## jeremejevite Al6B5O15F3
r2SCAN meta-GGA results
aluminum phonon band centre: 436 1/cm
boron phonon band centre: 927 1/cm
oxygen phonon band centre: 580 1/cm
fluorine phonon band centre: 398 1/cm

## In2Sr (P63/mmc, no. 194)
r2SCAN meta-GGA results
strontium phonon band centre: 106 1/cm
indium phonon band centre: 99 1/cm

## bismuth selenide bromide (Pnma, no. 62)
r²SCAN+rVV10 results
bismuth phonon band centre: 77 1/cm
selenium phonon band centre: 147 1/cm
bromine phonon band centre: 85 1/cm

## Co3Fe2Ge (P-3m1, no. 164)
r2SCAN meta-GGA results
iron phonon band centre: 230 1/cm
cobalt phonon band centre: 219 1/cm
germanium phonon band centre: 189 1/cm